| compound | symmetry | case | theory | remark | surface energy γ [J m⁻²] |
|---|---|---|---|---|---|
| UK₂OS₃ | #71 | (0 0 1) facet | r2SCAN meta-GGA | - | 0.15 |
| Li2ZrO3 | C2/c | (101) surface | r2SCAN+rVV10 | - | 1.09 |
| PtSO4 | C2/c | (110) surface | r2SCAN meta-GGA | may be polar | 0.97 |
| A15 Nb3Pt | Pm-3n | (221) surface | DFT (PBEsol) | - | 2.78 |
| MnHf₂Si₂ | #127 | (2 2 1) facet | r2SCAN meta-GGA | - | 2.09 |
| NaMn7O12 | Im-3 | (321) surface | r2SCAN meta-GGA | - | 1.34 |
| Sr₂CaP₂O₈ | #166 | (0001) facet | r2SCAN meta-GGA | - | 0.63 |
| Ga₂BeLa₂O₇ | #113 | (2 0 1) facet | r2SCAN meta-GGA | - | 1.15 |
| AlSc₃O | #221 | (1 1 1) facet | r2SCAN+rVV10 | - | 1.62 |
| AgCuPr₂ | #123 | (1 0 2) facet | r2SCAN meta-GGA | - | 0.88 |
| OsLuB₂ | #62 | (1 0 0) facet | r2SCAN meta-GGA | - | 2.64 |
| InZnAsTe | #160 | (11-20) facet | r2SCAN meta-GGA | - | 0.45 |